First-principles data

Task: estimate the DFT (r2SCAN) result for a Zn atom (neighbours O at 2.03, 2.06, 2.09, 2.10 and 2.18 Å; nearest metal Zn at 2.82 Å) in InGaZnO4 (amorphous, quench rate = 3 K/ps) (pristine structure from quench run 8) (remark: not checked against measurements; a learned potential made the glass).
Answer: Zn 1s binding energy shift without final-state effects, relative to the Zn average in the defect-free film -0.22 eV

Q: What does optB88-vdW//r2SCAN+rVV10 give for the reaction O-[C6H11]* + MoCl5 → O-MoCl4* + [C6H11]Cl at a full inhibitor layer of 3-hexyne (bound by hexyne + H* → C6H11*; 2.7 per nm²) on non-crystalline TiO2 with 4.1 surface OH groups per square nanometer (1.46 nm² of surface per supercell) (remark: not checked against measurements; an unconfirmed saddle; one patch of a glass that a learned potential made)?
A: The energy of the transition state with respect to the separated reactants is 0.23 eV and the energy barrier with respect to the adsorbed state is 1.24 eV.